{"formula": "Heusler TiNi2Al", "case": "neutral Ni vacancy defect, calculated in a cell of 32 atoms", "xc": "GGA-PBE", "density of states within about 0.4 eV of the Fermi energy [states/eV per atom]": 0.798}
{"formula": "HfZr2TiN4", "sg": "P4/mmm, No. 123", "case": "Zr-site W, 25% W doping", "xc": "LDA (VWN)", "density of states within about 0.4 eV of the Fermi energy [states/eV per atom]": 0.370}
{"formula": "WMoN2", "sg": "P3m1", "case": "O substituting for N (site 4 of 4), 1 in 16", "xc": "GGA-PBEsol", "density of states within about 0.4 eV of the Fermi energy [states/eV per atom]": 0.390}
{"formula": "C15 CaPt2", "case": "Ca-site Na, on 1 of 8 sublattice sites", "xc": "GGA-PBE", "density of states within about 0.4 eV of the Fermi energy [states/eV per atom]": 0.565}
{"formula": "PdPt3Ge2Si2", "sg": "Pm, No. 6", "xc": "GGA-PBEsol", "density of states within about 0.4 eV of the Fermi energy [states/eV per atom]": 0.261, "alloy formation enthalpy from the Pmn21 parent compounds Pd2GeSi and Pt2GeSi [meV atom⁻¹]": -11.55}
{"formula": "Cu12AlZnBi2", "sg": "P-6m2, No. 187", "case": "Bi-site Pb, 25% Pb doping", "xc": "GGA-PBEsol", "density of states within about 0.4 eV of the Fermi energy [states/eV per atom]": 0.307}
{"formula": "Zr2CN", "sg": "P4/mmm, No. 123", "case": "neutral native N interstitial, calculated in a cell of 32 atoms", "xc": "GGA-PBE", "density of states within about 0.4 eV of the Fermi energy [states/eV per atom]": 0.248}
{"formula": "ordered MoAs0.5P1.5", "sg": "Cm, No. 8", "xc": "optB88-vdW", "density of states within about 0.4 eV of the Fermi energy [states/eV per atom]": 0.327}
{"formula": "TiBr3", "case": "Te substituting for Br in a sheet, 16.7% Te", "xc": "GGA-PBEsol", "density of states within about 0.4 eV of the Fermi energy [states/eV per atom]": 0.389, "spin polarization P close to the Fermi level [%]": 73.90, "M_tot per cell [μB]": 1.021, "maximum spin magnetic moment on a single atom [μB]": 0.497}
{"formula": "Hf3CN2", "sg": "P2/m, No. 10", "case": "N-site O (site 1 of 3), on 1 of 8 sublattice sites", "xc": "GGA-PBEsol", "density of states within about 0.4 eV of the Fermi energy [states/eV per atom]": 0.266}
{"formula": "WTiSiGe", "sg": "Pmm2, No. 25", "case": "W-site Mo, on 1 of 8 sublattice sites", "xc": "GGA-PBEsol", "density of states within about 0.4 eV of the Fermi energy [states/eV per atom]": 0.469}
{"formula": "Pt4Ni4Ge3Si5", "sg": "Pm, No. 6", "xc": "r²SCAN", "density of states within about 0.4 eV of the Fermi energy [states/eV per atom]": 0.262}
{"formula": "TaAl", "sg": "R-3m", "case": "neutral Al vacancy, 32-atom cell", "xc": "revPBE", "density of states within about 0.4 eV of the Fermi energy [states/eV per atom]": 0.764}
{"formula": "famatinite Cu3SbS4", "sg": "I-42m, No. 121", "case": "neutral antisite Cu on the S sublattice, calculated in a cell of 32 atoms", "xc": "rev-vdW-DF2", "density of states within about 0.4 eV of the Fermi energy [states/eV per atom]": 0.323}
{"formula": "CuBr2", "case": "neutral Br vacancy defect in a sheet, calculated in a cell of 36 atoms", "xc": "GGA-PBE", "remark": "doubtful: the cells may be in different spin or electronic states, so their differences needn't come from the stated change", "density of states within about 0.4 eV of the Fermi energy [states/eV per atom]": 0.745}
{"formula": "Sr2Sc2CAs2", "sg": "P-6m2, No. 187", "xc": "DFT-LDA", "density of states within about 0.4 eV of the Fermi energy [states/eV per atom]": 0.478}
{"formula": "L1₁-ordered PtCu", "case": "neutral antisite Pt on the Cu sublattice, calculated in a cell of 32 atoms", "xc": "GGA-PBE", "density of states within about 0.4 eV of the Fermi energy [states/eV per atom]": 0.596}
{"formula": "PdCoNi5AgIn4", "sg": "Pmm2, No. 25", "xc": "GGA-PBE", "density of states within about 0.4 eV of the Fermi energy [states/eV per atom]": 0.848, "spin polarization P close to the Fermi level [%]": -16.28, "maximum spin magnetic moment on a single atom [μB]": 0.925}
{"formula": "TaWO4", "sg": "Cmmm, No. 65", "case": "neutral O vacancy defect (next to 1 Ta and 2 W), calculated in a cell of 24 atoms", "xc": "r²SCAN", "density of states within about 0.4 eV of the Fermi energy [states/eV per atom]": 0.266}
{"formula": "Hf3SSe2Te3", "case": "neutral Te vacancy defect (site 2 of 3) in a sheet, calculated in a cell of 27 atoms", "xc": "GGA-PBE", "remark": "doubtful", "density of states within about 0.4 eV of the Fermi energy [states/eV per atom]": 0.340}
{"formula": "Si5C", "sg": "Imm2, No. 44", "xc": "PBE+D3(BJ)", "density of states within about 0.4 eV of the Fermi energy [states/eV per atom]": 0.063}
{"formula": "GaAlNAs", "sg": "P3m1, No. 156", "case": "Ga-site Zn, 25% Zn doping", "xc": "GGA-PBEsol", "density of states within about 0.4 eV of the Fermi energy [states/eV per atom]": 0.137}
{"formula": "Al3InN2P2", "sg": "R3m, No. 160", "xc": "DFT-LDA", "density of states within about 0.4 eV of the Fermi energy [states/eV per atom]": 0.091, "alloy formation enthalpy from the R3m parent compounds Al2NP and In2NP [meV atom⁻¹]": 9.866}
{"formula": "W3MoSi8", "sg": "P2/m", "case": "neutral Si vacancy (site 3 of 4), 24-atom cell", "xc": "GGA-PBEsol", "density of states within about 0.4 eV of the Fermi energy [states/eV per atom]": 0.364}